Computed values

Calculations on one impact of a neutral 25 eV Ar atom on Si(100)(2×1)-Cl, one Cl per dimer atom, with F substituted for Cl at 3.4 nm⁻² (impinging normally, impact parameters 1.55 Å (F, 1.5 Å above the top) and 1.89 Å (Si, at the top), slab 0 K) with r2SCAN molecular dynamics (remark: one trajectory, not a mean) yield a peak recoil kinetic energy of any single F atom in the slab of 3.20 eV.